Calculated properties

Q: What does HSE06 give for LiBaLaTeO6 in R3?
A: The computed band gap is 5.31 eV.

Q: What does r2SCAN give for Nb2S in P4/nmm?
A: The computed band gap is 0.00 eV.

Task: estimate the GW (G₀W₀@HSE06) result for Pt8ReO4(PO4)(SO4)6 in P-4 (start: HSE06).
Answer: computed band gap 2.44 eV

Task: estimate the r2SCAN result for Nb2VS4 in Pnnm.
Answer: computed band gap 0.00 eV

Q: What does r2SCAN give for BaSn2O5 in P2_12_12_1?
A: The computed band gap is 2.65 eV.

Task: estimate the r2SCAN+U result for NaCu2ScF8 in I422.
Answer: computed band gap 3.72 eV

Task: estimate the HSE06 result for Cr2Se2IBr in P3m1.
Answer: computed band gap 1.10 eV

Q: What does DD-RSH-CAM give for aluminium thiophosphate in P-42c?
A: The computed band gap is 4.50 eV.

Q: What does r2SCAN give for YBiO4 in P2_1/c?
A: The computed band gap is 1.41 eV.

Q: What does HSE06 give for PtSnSe3 in Pnma?
A: The computed band gap is 0.00 eV.

Task: estimate the r2SCAN result for FrDy2AlO5 in P2 (remark: 4f levels left out).
Answer: computed band gap 4.58 eV

Task: estimate the HSE06 result for Au3AlO4 in Cccm.
Answer: computed band gap 0.59 eV

Task: estimate the r2SCAN result for SrLaIn4 in Imm2.
Answer: computed band gap 0.00 eV

Q: What does r2SCAN+rVV10 give for XeBr2 in I4/mmm?
A: The computed band gap is 2.14 eV.

Task: estimate the HSE06 result for K2TeSe3 in P2_1/c.
Answer: computed band gap 2.38 eV

Q: What does HSE06 give for FeScO3 in Pnma?
A: The computed band gap is 3.56 eV.

Q: What does HSE06 give for barium monoferrite in P6_322?
A: The computed band gap is 4.59 eV.

Q: What does r2SCAN give for Ta5N3 in P6_3/mmc?
A: The computed band gap is 0.00 eV.

In the lab, BeO (P63mc) shows a band gap of 10.6 eV.
Q: What does DD-r2SCANH give for beryllium monoxide in Pa-3?
A: The computed band gap is 9.41 eV.

Task: estimate the r2SCAN result for ZnGa2SiN4 in Cmc2_1.
Answer: computed band gap 2.80 eV

Q: What does r2SCAN+rVV10 give for SnTaO4 in C2/c?
A: The computed band gap is 1.99 eV.

Q: What does r2SCANh give for LiSc2O3 in Cmcm?
A: The computed band gap is 0.00 eV.

Q: What does HSE06 give for BaAgO2 in P4/mmm?
A: The computed band gap is 0.00 eV.

Q: What does HSEsol give for RbPaS3 in Pnma?
A: The computed band gap is 2.73 eV.